{"compound": "Si(110), with one H on each top Si atom, then modified (added H: 9.6 per nm²)", "system": "recoil ejection of H from the surface, kick along the outward normal to the H atom, which has 1 H-Si bond to the surface and is outermost, 1.25 nm² cell at 0 K, one trajectory after a recoil of 3.933 eV", "method": "r²SCAN molecular dynamics", "restoring force F acting on the recoiling H atom at 2.07 fs [eV/Å]": 3.07, "restoring force F acting on the recoiling H atom at 4.78 fs [eV/Å]": 2.57, "restoring force F acting on the recoiling H atom at 8.86 fs [eV/Å]": 0.85, "restoring force F acting on the recoiling H atom at 14.74 fs [eV/Å]": 0.36}